Q: What does r2SCAN give for the 14 O atoms (those within 4 Å of the defect) at an O vacancy holding one H (charge -1; as H on metal; the missing O was bonded to 1 Ga and 3 Zn; nearest metals Zn at 1.8 Å, Zn at 1.9 Å, Zn at 2.0 Å, Ga at 3.0 Å and In at 3.3 Å) in am-InGaZnO4 (remark: not checked against measurements; a learned potential made the glass; it may ionize in a larger cell; metals trap two of the electrons, and in HSE06 such forms are almost never as stable as charge +1; without the cell's charged background, about 0.2 eV higher per unit of positive charge)?
A: The mean initial-state O 1s binding-energy shift (relative to the same atoms without the defect) is -0.29 eV.